intermetallic Ca3Ni4Bi8 in Pbam, no. 55 by GGA-PBE -> calculated k-mesh bandgap (can be wider than the actual bandgap, values under 0.1 eV given as 0) 0.00 eV
strontium vanadium iridium oxide (Sr3V2IrO9) in C2/c, no. 15 by r2SCAN meta-GGA -> calculated k-mesh bandgap (can be wider than the actual bandgap, values under 0.1 eV given as 0) 0.00 eV
erbium europium iron boride (Er4EuFe2B7) in Cmmm, no. 65 by PBE+U (remark: 4f levels left out) -> calculated k-mesh bandgap (can be wider than the actual bandgap, values under 0.1 eV given as 0) 0.00 eV
intermetallic Eu4CoIn in F-43m, no. 216 by PBE+U -> calculated k-mesh bandgap (can be wider than the actual bandgap, values under 0.1 eV given as 0) 0.00 eV
rubidium cobalt nickel fluoride (RbCoNiF6) in Imma, no. 74 by r2SCAN meta-GGA -> calculated k-mesh bandgap (can be wider than the actual bandgap, values under 0.1 eV given as 0) 0.00 eV
cesium europium magnesium fluoride (Cs4EuMg3F12) in R-3m, no. 166 by PBE+U -> calculated k-mesh bandgap (can be wider than the actual bandgap, values under 0.1 eV given as 0) 2.49 eV
potassium bismuth manganese oxide (KBiMnO4) in Pna2_1, no. 33 by r2SCAN meta-GGA -> calculated k-mesh bandgap (can be wider than the actual bandgap, values under 0.1 eV given as 0) 0.50 eV
Ca4GdGe2Si in I4/mcm, no. 140 by PBE+U -> calculated k-mesh bandgap (can be wider than the actual bandgap, values under 0.1 eV given as 0) 0.00 eV
Li4CoTl in Fmmm by GGA-PBE -> calculated k-mesh bandgap (can be wider than the actual bandgap, values under 0.1 eV given as 0) 0.00 eV
intermetallic FeMn2Sn2 in Pnma, no. 62 by GGA-PBE -> calculated k-mesh bandgap (can be wider than the actual bandgap, values under 0.1 eV given as 0) 0.00 eV
TaVCr2Co2 in Amm2 by GGA-PBE -> calculated k-mesh bandgap (can be wider than the actual bandgap, values under 0.1 eV given as 0) 0.00 eV
terbium nickel arsenide (Tb2NiAs2) in P6_3/mmc, no. 194 by GGA-PBE (remark: 4f levels left out) -> calculated k-mesh bandgap (can be wider than the actual bandgap, values under 0.1 eV given as 0) 0.00 eV